Computed values

Compound, Space group, Theory, Remark, Energy of formation [eV/atom]
La₃Y₃Bi₃TeSe₂, Cm, DFT-r2SCAN, -, -1.6
In₂GaPAs₂, P3m1, WC, doubtful: it includes the strain energy of another functional's geometry, -0.2
Sc₃HfZr₂P₆, C2/m, DFT-r2SCAN, -, -1.6
TaNbWSi₆, Fmm2, DFT-PBEsol, -, -0.5
TiGeO₄, I4̄m2, DFT-PBEsol, -, -2.4
CoGe₂, C2/m, DFT-HSE06, doubtful: it includes the strain energy of another functional's geometry, 0.1
CoRhF6, R-3, BLYP, doubtful: it includes the strain energy of another functional's geometry, -1.8
Mg₄ZnS₂Se₃, Imm2, DFT-PBEsol, -, -1.2